{"compound": "diamond cubic Si", "space_group": "No. 227", "system": "S_Si–Pt_Si complex, net spin moment: 1 μB for charge +1, 2 μB for charge 0", "method": "HSE06", "remark": "the spin is unsure; such energies were too low in their lab check", "vertical emission energy for recombination of a conduction band electron with the defect in charge state +1 [eV]": 0.33, "E_abs for electron photoemission to the conduction band from q = 0 (vertical) [eV]": 0.57, "vertical optical emission energy, defect to valence band, charge 0 before capture [eV]": 0.57, "E_abs for hole photoemission to the valence band from q = +1 (vertical) [eV]": 0.81}